Computed values

- the gas-phase dissociative electron attachment e⁻ + VOF3 → VF3 + O⁻: CCSD(T)//ωB97X-D3(BJ) (remark: not checked against measurements; some of this molecule's thresholds have a large triples correction) thermochemical threshold energy at 0 K 4.58 eV
- dissociative electron ionisation of an isolated ZrCl3I molecule into ZrCl2I⁺, atomic chlorine and 2 outgoing electrons: B2GP-PLYP-D3(BJ)//ωB97X-D3(BJ) (remark: not checked against measurements) thermochemical threshold energy at 0 K 12.56 eV